compound  space group  case  theory  remark  result
Co at the Σ7 (321)[-111] STGB of bcc W  -  substitutional at a W site 0.7 Å from the GB plane, one solute per 0.94 nm²  r2SCAN meta-GGA  this method missed its lab check  impurity segregation energy with respect to the substitutional position in bulk W (negative = attractive) -0.33 eV
zinc-blende SiC (3C, F-43m) containing 7.6×10²⁰ Sn atoms/cm³ in place of 1.56% of the C atoms  -  neutral dopants on a regular lattice, r2SCAN cell of the dopant-free crystal, SOC off  TASK on r2SCAN geometries  not checked against measurements  doping-induced valence band edge shift (aligned at the host cores) -0.138 eV; fraction of spectral weight preserved at the valence band edge 83 %; fraction of the valence band edge state on tin 1.5 %; ΔE<sub>C</sub> on doping (host-core aligned) -0.027 eV; CBM spectral weight 97 %; Sn share of the CB edge 1.9 %
gas-phase dissociative electron attachment e⁻ + MoO2(Me-amd) → MoO2⁻ + Me-amd  -  Me-amd: N,N'-dimethylacetamidinato  PBE0-D3(BJ)//ωB97X-D3(BJ)  not checked against measurements  reaction threshold energy from thermochemistry at 0 K 2.96 eV
gaseous tricarbonyl(2,3-dimethylbutadiene)ruthenium (Ru(dmbd)(CO)3)  -  O atom (bonded to C; one of 3 alike), isolated-molecule calculation  r2SCAN+rVV10  -  interatomic distance between bonded O and C atoms 1.15 Å
bulk GaAs (F-43m) in which 3.12% of the gallium sites are occupied by zinc (impurity density 6.9×10²⁰ cm⁻³)  -  neutral dopants on a regular lattice, r2SCAN cell of the dopant-free crystal, SOC off  HSE06 on r2SCAN geometries  not checked against measurements  doping-induced valence band edge shift (aligned at the host cores) 0.095 eV; fraction of spectral weight preserved at the valence band edge 98 %; fraction of the valence band edge state on zinc 1.5 %; ΔE<sub>C</sub> on doping (host-core aligned) 0.061 eV; CBM spectral weight 97 %; Zn share of the CB edge 0.5 %
Mg2Tl  P-62m  r2SCAN structure  LAK + Boltzmann transport with a constant relaxation time  the same calculation in r2SCAN missed its lab check on Hall coefficients for a constant mean free path; a component's sign depends on the scattering that is assumed  ordinary Hall effect (OHE) coefficient in a weak a-axis magnetic field at 295 K (negative for electrons) 1.24 ×10⁻¹⁰ m³/C; R<sub>H</sub> (ordinary, B → 0, B ∥ c, T = 295 K, negative if electron-like) 0.779 ×10⁻¹⁰ m³/C; ordinary Hall effect (OHE) coefficient averaged over orientations at 295 K (weak field, negative for electrons) 1.08 ×10⁻¹⁰ m³/C
amorphous La<sub>2</sub>O<sub>3</sub> film on amorphous HfO<sub>2</sub>  -  O atom (bonded to 3 Hf at 1.96 to 2.11 Å; 5.3 Å into the amorphous HfO2 from the interface) in a stack  HSE06 hybrid DFT  one small model of the interface  net charge on O from ground-state IAO population analysis -0.73 e
an isolated pair of neutral Cl and Se atoms  -  lowest electronic state found, relative to the separate atoms  scalar-relativistic Hartree-Fock  not checked against measurements  interatomic potential at 1.8 Å 0.600 eV; interatomic potential at 2 Å -0.932 eV
gaseous WF2  -  name: tungsten difluoride  B2GP-PLYP-D3(BJ)//ωB97X-D3(BJ)  a ground state's spin is unsure  electronic energy of the quintet relative to the triplet 0.38 eV
polar orthorhombic (Pca21) HfO2 with Ce on 6.25% of the cation sites  -  clamped to the polar phase's (001) plane at +2% biaxial strain, in its own lowest orientation, one quasi-random Hf30Ce2O64 cell  r2SCAN meta-GGA  not checked against measurements  smallest of the three pseudocubic lattice parameters 5.003 Å; intermediate edge length of the pseudocubic cell 5.159 Å; pseudocubic long-axis length 5.374 Å
wet-etch step in which HF in water breaks the Ge-O bond of the GeO<sub>2</sub> cluster model GeCl(OH)<sub>2</sub>-OGeH<sub>3</sub>  -  microsolvated by 3 extra waters, 1 mol/L etchant, associative route  ωB97M-V/SMD//B3LYP-D4  this method missed its lab check  Gibbs free energy of the reactant complex relative to the separated reactants at 25 °C 21.0 kJ/mol; G(TS1) − ΣG(isolated reactants) at 25 °C (Ge–F bond formation and 2 H transfers) 32.4 kJ/mol; G(first intermediate, adduct) − G(separated reactants) at 25 °C 12.4 kJ/mol; Gibbs free energy of the second transition state (H transfer) relative to the separated reactants at 25 °C 13.7 kJ/mol; ΔG(IM2) relative to isolated reactants (adduct, T = 25 °C) 9.2 kJ/mol; ΔG‡ for Ge-O bond cleavage via TS3 measured from the separated reactants at 25 °C 31.7 kJ/mol
AlTa<sub>2</sub>C  No. 194  H interstitial, most favorable position, H surrounded by 3 Al and 2 Ta atoms  r2SCAN meta-GGA  -  H vibrational energy ħω (lowest of three modes, frozen host lattice) 92 meV; H LVM energy (middle of 3 modes, fixed host) 108 meV; ħω_max of the three H modes (fixed host) 108 meV